r2SCAN predicts that Ca2Pt3In (R-3m) has a calcium electric field gradient (V_zz) of -0.13 ×10²¹ V/m², an EFG asymmetry parameter η at the Ca site of 0.00, an absolute value of eQV_zz/h at the calcium nucleus of 0.130 MHz, a highest nuclear quadrupole resonance frequency of calcium of 0.028 MHz, an indium electric field gradient (V_zz) of -12.4 ×10²¹ V/m² and an EFG asymmetry parameter η at the In site of 0.00.

r2SCAN predicts that DyMoC2 (No. 62) has a molybdenum electric field gradient (V_zz) of 6.86 ×10²¹ V/m², an EFG asymmetry parameter η at the Mo site of 0.81, an absolute value of eQV_zz/h at the molybdenum nucleus of 3.65 MHz and a highest nuclear quadrupole resonance frequency of molybdenum of 0.996 MHz.